Computed values

When a (010)-oriented GaCuV2 surface in P2_1/m, no. 11 (t_film = 7.8 Å) is calculated with hybrid DFT (HSE06), the DOS within ~0.2 eV of EF is 0.439 states/eV per atom.

We ran DFT (r2SCAN) on a (100)-oriented AlAu2Ca surface in Pnma, no. 62 (t_film = 3.7 Å) (remark: doubtful) and found that its DOS within ~0.2 eV of EF is 0.551 states/eV per atom.

When a (10-10)-oriented Cu2Pt3 surface in P-3m1, no. 164 (t_film = 9.4 Å) is calculated with DFT (PBEsol), the DOS within ~0.2 eV of EF is 0.980 states/eV per atom.

We ran DFT (LDA) on a (001)-oriented Sn3AsTe2 surface in C2/m, no. 12 (t_film = 13.1 Å) and found that its DOS within ~0.2 eV of EF is 0.430 states/eV per atom.